Computed values

According to r²SCAN+rVV10, BiSb [R-3c] has an E<sub>f</sub> of 0.05 eV/atom. According to r²SCAN+rVV10, Mg2Cd3TeSe4 [I-4m2] has a crystallographic density D<sub>x</sub> of 4.78 g/cc, a ΔE vs. competing phases of 60 meV atom⁻¹ and a cohesive energy of the solid of 3.02 eV/atom. According to RPBE, the Ti₄PdZnGa₁₀(101) surface [P4/mmm] has an O adsorption energy (RPBE) of -0.78 eV, a RPBE E<sub>ad</sub>(CO) of -1.25 eV and a RPBE ΔΔE_ads (O − CO) of 0.47 eV. At the r2SCAN meta-GGA level, the (21-30) surface of Ni3Sn-type La3Al [P63/mmc] shows a γ<sub>surf</sub> of 0.87 J/m². According to r2SCAN meta-GGA, MgZnSiO<sub>4</sub> [R-3] has a shear modulus of 36 GPa and an E of 100 GPa. At the r2SCAN meta-GGA level, the Zr<sub>2</sub>GaSi<sub>3</sub> (100) surface [Pmma] shows an electron work function of 4.27 eV. According to HSE06 hybrid DFT, LiSi<sub>2</sub>BO<sub>6</sub> [C2] has a calculated E<sub>g</sub>^dir of 8.19 eV. According to r2SCAN meta-GGA, CaGeSCl [P-3m1] has a calculated E<sub>gap</sub> of 0.29 eV.